DFT results

compound; system; theory; substitution energy E_sub [eV]
hexagonal SnNi3; Lu replacing Sn, 1/6 substitution; r2SCAN+SOC; -0.57